Simulation summary

a-InGaZnO₄ (low density, 5.53 g/cc), In atom (bonded to 4 O; to 5 O without the defect; 2.50 Å from the defect) at an O vacancy (charge +2; the missing O was bonded to 2 In and 1 Ga; nearest metals In at 2.1 Å, In at 2.5 Å, Ga at 2.6 Å, Ga at 3.2 Å and Zn at 3.6 Å) by LAK on r2SCAN geometries (remark: such values missed their lab check, which had only other elements; a learned potential made the glass; includes a lasting rearrangement of the glass) → nuclear quadrupole interaction constant C_Q(¹¹⁵In) 306 MHz